Computed values

| Formula | System | Theory | Remark | Result |
|---|---|---|---|---|
| Ag(111) with 0.9×10¹⁴ cm⁻² Br adsorbed on the terrace | etch step *AgBr + *Br → AgBr2(g) (the Ag is an adatom, and takes Br from the terrace), 1.15 nm² supercell | r2SCAN+rVV10 | - | Bader charge of the reacting Br at the TS -0.49 e |
| clean Ir(111) | reaction Br* + H* → HBr (ligand's removal by adsorbed hydrogen; following HBr → Br* + H*), 1.02 nm² supercell | r2SCAN+rVV10 | - | net Bader charge of the reacting Br atom at the saddle point -0.07 e; net Bader charge of the reacting H atom at the saddle point 0.18 e |
| Re(0001) with 3.8×10¹⁴ cm⁻² Br adsorbed on the terrace | etch step *ReBr2 + *Br → ReBr3(g) (the Re is an adatom, and takes Br from the terrace), 1.05 nm² supercell | r2SCAN+rVV10 | other bonds change too | Bader charge of the reacting Br at the TS -0.45 e |
| clean Au(111) | etch step HBr(g) → Br (on 3 Au) + H (on 1 Au) (HBr breaking its H-Br bond), 1.16 nm² supercell | r2SCAN+rVV10 | - | Bader charge of the reacting Br at the TS -0.29 e; Bader charge of the reacting H at the TS 0.15 e |